Calculated properties

Within ωB97M-V/SMD//B3LYP-D4, the wet-etch step in which aqueous HF₂⁻ breaks the Ge-O bond of the SiGe cluster model Ge(SiH₃)₃-OH (extra explicit waters: 3, etchant: 1 M, mechanism: associative) (remark: this method missed its lab check; the change with temperature is unreliable) is found to have a ΔG‡(80 °C, largest rise from reactants or any earlier minimum) of 55.6 kJ/mol and a common logarithm of the transition-state theory (TST) rate per bond per second in 1 molar etchant at 80 °C of 4.6.
Within ωB97M-V/SMD//B3LYP-D4, the Si(GeH₃)₃-GeH₃ + HF₂⁻ + NH₄⁺ reaction (aqueous, Si-Ge cleavage, SiGe cluster model) (3 extra explicit H2O, [preassociated etchant] = 1 M, direct route, no adduct) (remark: this method missed its lab check; the change with temperature is unreliable; ωB97M-V's barriers for Ge and SiGe are far above those from measured etch rates) is found to have a ΔG‡(80 °C, largest rise from reactants or any earlier minimum) of 119.1 kJ/mol and a common logarithm of the transition-state theory (TST) rate per bond per second with 1 molar pre-associated etchant at 80 °C of -4.7.
Within ωB97M-V/SMD//B3LYP-D4, the wet-etch step in which aqueous H₂PO₄⁻ breaks the Si-O bond of the SiO₂ cluster model Si(OSiH₃)(OH)F-OSiH₃ (extra explicit waters: 3, etchant: 1 M, mechanism: associative) (remark: this method missed its lab check; the change with temperature is unreliable) is found to have a ΔG‡(80 °C, largest rise from reactants or any earlier minimum) of 49.7 kJ/mol, a common logarithm of the transition-state theory (TST) rate per bond per second in 1 molar etchant at 80 °C of 5.5, a ΔG‡(160 °C, largest rise from reactants or any earlier minimum) of 66.5 kJ/mol and a common logarithm of the transition-state theory (TST) rate per bond per second in 1 molar etchant at 160 °C of 4.9.
Ge–Ge bond scission by OH⁻ in water for the germanium model cluster Ge(OH)F₂–GeH₃ (extra explicit waters: 3, etchant: 1 M, mechanism: associative) was studied in ωB97M-V/SMD//B3LYP-D4 (remark: this method missed its lab check; the change with temperature is unreliable; ωB97M-V's barriers for Ge and SiGe are far above those from measured etch rates), where its ΔG‡(80 °C, largest rise from reactants or any earlier minimum) equals 128.4 kJ/mol and its common logarithm of the transition-state theory (TST) rate per bond per second in 1 molar etchant at 80 °C equals -6.1.
the aqueous cleavage of the Si-O bond of Si(CH3)2-O in the ring Si(CH3)2O(SiH2O)3 (a cluster model of a low-k organosilicate) by acid hydrolysis with H3O⁺ (extra explicit waters: 3, etchant: 1 M, mechanism: associative) was studied in ωB97M-V/SMD//B3LYP-D4 (remark: this method missed its lab check; the change with temperature is unreliable; probably too high, as the hydronium must stay beside the bond), where its ΔG‡(80 °C, largest rise from reactants or any earlier minimum) equals 110.7 kJ/mol, its common logarithm of the transition-state theory (TST) rate per bond per second in 1 molar etchant at 80 °C equals -3.5, its ΔG‡(160 °C, largest rise from reactants or any earlier minimum) equals 126.0 kJ/mol and its common logarithm of the transition-state theory (TST) rate per bond per second in 1 molar etchant at 160 °C equals -2.2.
the Si–H bond-breaking reaction of the model silicon cluster Si(SiH₃)₃-H with water in the aqueous phase (adduct-free direct route in pure H₂O, 2 explicit waters in addition to the reactants) was studied in ωB97M-V/SMD//B3LYP-D4 (remark: this method missed its lab check; the change with temperature is unreliable), where its ΔG‡(80 °C, largest rise from reactants or any earlier minimum) equals 167.7 kJ/mol, its log10 of the per-bond transition state theory rate in s⁻¹ at 80 °C in pure H2O equals -11.9, its ΔG‡(160 °C, largest rise from reactants or any earlier minimum) equals 182.0 kJ/mol and its log10 of the per-bond transition state theory rate in s⁻¹ at 160 °C in pure H2O equals -9.0.
Within ωB97M-V/SMD//B3LYP-D4, the Ge(OH)₃-SiH₃ + OH⁻ + N(CH₃)₄⁺ reaction (aqueous, Ge-Si cleavage, SiGe cluster model) (with 3 extra water molecules treated explicitly, 1 mol L⁻¹ preassembled etchant, via an associative pathway) (remark: this method missed its lab check; the change with temperature is unreliable; ωB97M-V's barriers for Ge and SiGe are far above those from measured etch rates) is found to have a ΔG‡(80 °C, largest rise from reactants or any earlier minimum) of 83.8 kJ/mol and a common logarithm of the transition-state theory (TST) rate per bond per second with 1 molar pre-associated etchant at 80 °C of 0.5.
the aqueous cleavage of the Si-N bond of Si(SiH3)(NH2)2-NHSiH3 (a cluster model of silicon-rich nitride) by water (helped by H3PO4) (3 further explicit waters, etchant at 1 mol/L, associative path) was studied in ωB97M-V/SMD//B3LYP-D4 (remark: this method missed its lab check; the change with temperature is unreliable; probably overstates the barrier, as another protonated group would leave first; another of the molecules may react from a side branch more easily; ωB97M-V's Si-N barriers are far below those from measured etch rates), where its ΔG‡(80 °C, largest rise from reactants or any earlier minimum) equals 48.3 kJ/mol, its common logarithm of the transition-state theory (TST) rate per bond per second in 1 molar etchant at 80 °C equals 5.7, its ΔG‡(160 °C, largest rise from reactants or any earlier minimum) equals 52.9 kJ/mol and its common logarithm of the transition-state theory (TST) rate per bond per second in 1 molar etchant at 160 °C equals 6.6.